Crystal  Space group  Functional  Atomic volume [Å³/atom]
K6CaCl8  Fm-3m  r2SCAN  32.6
La2Pd11Ga3Th4O10  Cmcm, No. 63  r2SCAN  15.7
GdCmCd4  P6/mmm, No. 191  r2SCAN  24.8
IrMoO4  Cmmm, No. 65  r²SCAN+U  11.1